First-principles data

a polycrystalline bcc W interconnect line with a 1 nm nonconducting liner, trench twice as deep as wide, 295 K, diffuse walls, grain length three times the conductor's width
functional: r2SCAN + a Boltzmann-Landauer line model
remark: not checked against measurements; some of the line model's inputs missed their lab checks
per-length wire resistance in a 12 nm wide trench: 703 Ω/μm

polycrystalline L12 Al3Sc interconnect line with a 1 nm nonconducting liner, trench twice as deep as wide, 295 K, diffuse walls, grain length three times the conductor's width
functional: LAK + a Boltzmann-Landauer line model
remark: not checked against measurements; some of the line model's inputs missed their lab checks; the grain boundaries' resistance may depend on the cell
per-length wire resistance in a 12 nm wide trench: 942 Ω/μm

polycrystalline θ-CuAl2 interconnect line with a 1 nm nonconducting liner, trench twice as deep as wide, 295 K, diffuse walls, grain length three times the conductor's width
functional: r2SCAN + a Boltzmann-Landauer line model
remark: not checked against measurements; some of the line model's inputs missed their lab checks; the grain boundaries' resistance may not be converged
per-length wire resistance in a 12 nm wide trench: 609 Ω/μm

polycrystalline CsCl-type NiAl line with an insulating liner 1 nm thick, trench twice as deep as wide, 295 K, diffuse walls, grain length a third of the conductor's width
functional: r2SCAN + a Boltzmann-Landauer line model
remark: not checked against measurements; some of the line model's inputs missed their lab checks; the grain boundaries' resistance may not be converged; the grain boundaries' resistance may depend on the cell
per-length wire resistance in a 12 nm wide trench: 1460 Ω/μm

polycrystalline CsCl-type RuAl interconnect line with no liner, trench twice as deep as wide, 295 K, diffuse walls, grains as long as the conductor is wide
functional: r2SCAN + a Boltzmann-Landauer line model
remark: not checked against measurements; some of the line model's inputs missed their lab checks; the grain boundaries' resistance may not be converged; a grain boundary is taken without spin, though a magnetic state lies lower; another form of a grain boundary would change it
per-length wire resistance in a 8 nm wide trench: 2390 Ω/μm
per-length wire resistance in a 10 nm wide trench: 1290 Ω/μm
per-length wire resistance in a 15 nm wide trench: 429 Ω/μm
per-length wire resistance in a 20 nm wide trench: 201 Ω/μm
per-length wire resistance in a 50 nm wide trench: 20.8 Ω/μm

polycrystalline fcc Al interconnect line with a 1 nm nonconducting liner, trench twice as deep as wide, 295 K, diffuse walls, grain length a third of the conductor's width
functional: r2SCAN + a Boltzmann-Landauer line model
remark: not checked against measurements; some of the line model's inputs missed their lab checks
per-length wire resistance in a 12 nm wide trench: 760 Ω/μm

a polycrystalline C11b MoSi2 interconnect line with a 1 nm nonconducting liner, trench twice as deep as wide, 295 K, diffuse walls, no grain boundaries
functional: LAK + a Boltzmann-Landauer line model
remark: not checked against measurements; some of the line model's inputs missed their lab checks
per-length wire resistance in a 12 nm wide trench: 2880 Ω/μm

polycrystalline CsCl-type RhAl line with an insulating liner 2 nm thick, trench twice as deep as wide, 295 K, diffuse walls, grains as long as the conductor is wide
functional: r2SCAN + a Boltzmann-Landauer line model
remark: not checked against measurements; some of the line model's inputs missed their lab checks; the grain boundaries' resistance may not be converged
per-length wire resistance in a 10 nm wide trench: 8630 Ω/μm
per-length wire resistance in a 15 nm wide trench: 1750 Ω/μm
per-length wire resistance in a 20 nm wide trench: 636 Ω/μm
per-length wire resistance in a 50 nm wide trench: 36.4 Ω/μm